Compound  Space group  Case  Theory  Remark  Isotropic ⁶⁹Ga hyperfine coupling a [MHz]  Axial ⁶⁹Ga hyperfine coupling b (A∥ = a + 2b) [MHz]
monoclinic gallium sesquioxide  -  Ti_Ga-Al_Ga complex, charge 0, spin 1/2, on the Ga site with 6 O at a mean 2.00 Å and the Ga site with 6 O at a mean 2.00 Å, about C1 symmetry, nucleus: Ga with 4 O at 1.83 to 1.87 Å, 3.29 Å from the atom with the most spin  r2SCAN on HSE06 geometries  rough, as it's sensitive to the k-mesh; the isotropic part lacks core polarization; in a test radical the isotropic part was over 25% off the all-electron value  55.8  1.53
wurtzite gallium mononitride  -  V_N-Li_Ga complex, charge 0, spin 1/2, about Cs symmetry, nucleus: Ga with 3 N at 1.89 to 1.90 Å, 3.47 Å from the atom with the most spin  PBEsol on HSE06 geometries  this charge is never the stable one; the isotropic part lacks core polarization  83.5  27.0
zinc-blende GaAs  F-43m  Ga on As's site next to Zn on Ga's site, charge 0, spin 1/2, about Cs symmetry, nucleus: Ga with 1 Ga at 2.40 Å and 3 As at 2.44 to 2.49 Å, 2.4 Å from the atom with the most spin  DD-PBE0 on HSE06 geometries  probably depends on the cell's size; rough, as it's sensitive to the k-mesh; the isotropic part lacks core polarization  -56.1  -0.88
zinc-blende gallium monophosphide  #216  Os_Ga center, charge 0, spin 1/2, about C3v symmetry, nucleus: Ga with 4 P at 2.36 to 2.40 Å, 3.82 Å from the atom with the most spin, mean of 6 alike  HSE06  the isotropic part lacks core polarization  22.1  1.14